rock-salt AlN
functional: DFT (PBEsol)
bulk modulus B0: 262 GPa
experiment: bulk modulus = 221 GPa (rock-salt, high-pressure phase, zero-pressure value, energy-dispersive XRD)

cubic ScHfAl4 in F-43m, cubic
functional: PET-OMat-S (machine-learned potential)
bulk modulus B0: 104 GPa

rhombohedral Pb4SnSe2Te3 in R3m, rhombohedral
functional: MACE-MPA-0 (machine-learned potential)
bulk modulus B0: 40 GPa

tetragonal Zr3Sc3Ru2Rh4 in I4/mmm, tetragonal
functional: DFT (PBEsol)
bulk modulus B0: 172 GPa

cubic TlPN2 in Fd-3m, cubic
functional: PET-MAD-S 1.6 (machine-learned potential)
bulk modulus B0: 199 GPa

trigonal Ta2TiSi3C6 in P3m1, trigonal
functional: HISS
bulk modulus B0: 222 GPa

monoclinic ScNbS4 in P2/c, monoclinic
functional: PET-MAD-S 1.6 (machine-learned potential)
bulk modulus B0: 81 GPa

orthorhombic Nb3Al5 in Cmmm, orthorhombic
functional: PET-OMAD-S (machine-learned potential)
bulk modulus B0: 129 GPa

BeCd2S3 in I-4m2
functional: r2SCAN meta-GGA
bulk modulus B0: 70 GPa

tetragonal AgCuZnAl in P4mm, tetragonal
functional: PET-OMat-S (machine-learned potential)
remark: doubtful: it relaxed to a cell whose proportions differ from the given one's by over 8%
bulk modulus B0: 97 GPa

TiHfCAs in P-6m2
functional: PET-OMat-S (machine-learned potential)
bulk modulus B0: 166 GPa

NbBS in R-3m
functional: rVV10
bulk modulus B0: 84 GPa

cubic LiZnPtSn in F-43m, cubic
functional: PET-OMAD-S (machine-learned potential)
bulk modulus B0: 106 GPa

B3PAsSb in Imm2
functional: PET-MAD-S 1.6 (machine-learned potential)
bulk modulus B0: 134 GPa

tetragonal Mg4Ag3In in P4/mmm, tetragonal
functional: DFT (PBEsol)
bulk modulus B0: 64 GPa

rhombohedral ordered Ga0.2Al0.8P0.4As0.6 in R3m, rhombohedral
functional: PET-OMat-S (machine-learned potential)
bulk modulus B0: 71 GPa

rhombohedral ordered GeS0.6Se0.4 in R-3m, rhombohedral
functional: PET-MAD-S 1.6 (machine-learned potential)
bulk modulus B0: 57 GPa

RbK2YI6 in R-3
functional: DFT (PBEsol)
bulk modulus B0: 10 GPa

BaPd2 in P6/mmm
functional: HSE06 hybrid DFT
bulk modulus B0: 53 GPa

orthorhombic ordered BaMg0.5Cd1.5Sb2 in C222, orthorhombic
functional: DFT (PBEsol)
bulk modulus B0: 40 GPa

orthorhombic Fe3CoNi2Zn2N2 in Fmmm, orthorhombic
functional: DFT (PBEsol)
bulk modulus B0: 186 GPa

triclinic ordered InI0.5Br0.5 in P-1, triclinic
functional: rVV10
bulk modulus B0: 13 GPa

cubic Ba3NF3 in Pm-3m, cubic
functional: DFT (PBEsol)
bulk modulus B0: 54 GPa

CuAgAl2Te4 in I-4
functional: DFT (PBEsol)
bulk modulus B0: 54 GPa